Simulation summary

[PBEsol ΔSCF on HSE06 geometries] commensurately strained Al0.25Ga0.75N on (0001) GaN, Ga atom (bonded to 4 N at 1.95 to 1.96 Å; 1.6 Å into the Al0.25Ga0.75N from the interface at the Ga face (0001) of GaN) in a stack (remark: atoms' shifts narrowly missed their lab check; one small model of the interface; the alloy is an ordered stand-in; includes this model's interface dipole): Ga 2p chemical shift from the average binding energy in the bulk-like region of the GaN = 0.11 eV, initial-state Ga 2p binding-energy shift with respect to the average line position in the GaN interior = 0.09 eV, ΔBE(Ga 2p) from final-state screening (vs. GaN interior average) = 0.02 eV
[HSE06 ΔSCF on r²SCAN geometries] amorphous-phase InGaZnO4, Ga atom (neighbours O at 1.90, 1.94, 2.02 and 2.15 Å; H at 1.56 Å; nearest metal Ga at 2.95 Å; 1.56 Å from the defect) at an O vacancy holding one H (charge -1; as H on metal; the missing O was bonded to 2 Ga and 1 Zn; nearest metals Ga at 1.9 Å, Zn at 2.5 Å, Ga at 2.9 Å, Ga at 3.1 Å and In at 3.6 Å) (remark: not checked against measurements; a learned potential made the glass; metals trap two of the electrons, and in HSE06 such forms are almost never as stable as charge +1; includes a lasting rearrangement of the glass; without the cell's charged background, about 0.2 eV higher per unit of positive charge): Ga 2p XPS binding energy shift vs. the mean over Ga atoms in the defect-free film = -0.22 eV
[HSE06 ΔSCF on r²SCAN geometries] amorphous In-Ga oxide (In:Ga = 3:1), Ga atom (with a share of the trapped electrons; neighbours O at 1.86, 1.87 and 1.99 Å; nearest metal In at 2.79 Å; 1.6 Å from the defect) at an O vacancy (charge 0; the missing O was bonded to 3 In and 1 Ga; nearest metals Ga at 1.6 Å, In at 1.9 Å, In at 2.4 Å, In at 2.5 Å and In at 3.7 Å) (remark: not checked against measurements; a learned potential made the glass): Ga 2p XPS binding energy shift vs. the mean over Ga atoms in the defect-free film = -0.15 eV
[HSE06 ΔSCF on r²SCAN geometries] amorphous In-Ga-Zn-O (In:Ga:Zn = 1:1:4), Ga atom (neighbours O at 1.83, 1.85 and 1.87 Å; H at 1.61 Å; nearest metal Zn at 2.87 Å; 1.61 Å from the defect) at an O vacancy holding two H (charge 0; as two H on metals; the missing O was bonded to 2 Ga and 1 Zn; nearest metals Zn at 1.9 Å, Ga at 1.9 Å, Ga at 2.1 Å, Ga at 3.0 Å and Ga at 3.1 Å) (remark: not checked against measurements; a learned potential made the glass; includes a lasting rearrangement of the glass): Ga 2p XPS binding energy shift vs. the mean over Ga atoms in the defect-free film = 0.12 eV